Formula & Space group & Case & Functional & Remark & Result \\
\hline
MgZnO$_{2}$ & Pmc2$_{1}$ & Zn-site Pd, ordered alloy & HSE & - & closest palladium–oxygen distance, charge state -1 2.12 Å; palladium displacement from the lattice site in the -1 charge state 0.50 Å \\
HfZrO$_{4}$ & P2$_{1}$ & Zr-site Pd, ordered alloy & DD-RSH-CAM & this charge state isn't settled & closest palladium–oxygen distance, charge state -1 2.01 Å; palladium displacement from the lattice site in the -1 charge state 0.28 Å; closest palladium–oxygen distance, charge state -2 2.15 Å; palladium displacement from the lattice site in the -2 charge state 0.25 Å; closest palladium–oxygen distance, charge state -3 2.13 Å; palladium displacement from the lattice site in the -3 charge state 0.35 Å \\